| compound | space group | case | functional | remark | E_f [eV] |
|---|---|---|---|---|---|
| Hf2PtSe4Te2 | - | neutral Te-on-Se antisite (site 2 of 4) in a sheet, 27-atom cell, from the pure elements | WC | doubtful: it includes the strain energy of another functional's geometry | 0.8 |
| ZrSnPt3Se10 | P3m1 | neutral Se vacancy (site 5 of 10), 45-atom cell, from the pure elements | optB88-vdW | doubtful: it includes the strain energy of another functional's geometry | 1.0 |
| Ru2CoAl3 | P4/nmm | neutral C interstitial, 24-atom cell, from the pure elements | GAM | doubtful: it includes the strain energy of another functional's geometry | 2.8 |
| TaNb2Mo2Si10 | Fmmm, No. 69 | neutral Nb on the Mo site, 45-atom cell, from the pure elements | PBEsol | - | 0.0 |